harmonic transition-state theory on r²SCAN+rVV10//rev-vdW-DF2 predicts that the reaction Rh(CH3C(O)CHC(CH2)O)* → Rh* + CH3C(O)CHC(CH2)O* on Si-terminated MnP-type RhSi(011) (axes b < a < c) (remark: the same calculation in rev-vdW-DF2 missed its lab check on barriers) has a 200 °C forward rate constant, log10(k/s⁻¹) of 0.2, a 300 °C forward rate constant, log10(k/s⁻¹) of 2.4, a 400 °C forward rate constant, log10(k/s⁻¹) of 3.9 and a log10 of the backward rate constant in site⁻¹ s⁻¹ at 300 °C and unit coverages of 3.1.